{"formula": "HgAlN3O6", "sg": "R3", "xc": "DFT-PBEsol", "volume [Å³/atom]": 21.3}
{"formula": "ordered Ba0.5Sr0.5O", "sg": "P-6m2, no. 187", "case": "uniaxially strained by +2% along [11-20]", "xc": "DFT-PBEsol", "volume [Å³/atom]": 18.4}
{"formula": "platinum nickel lead oxide PtNiPb2O6", "sg": "R3, no. 146", "xc": "DFT (r2SCAN)", "volume [Å³/atom]": 12.5}
{"formula": "C4H9PO4S", "sg": "Pc, no. 7", "xc": "MACE-MPA-0+D3(BJ) (machine-learned potential)", "volume [Å³/atom]": 11.2}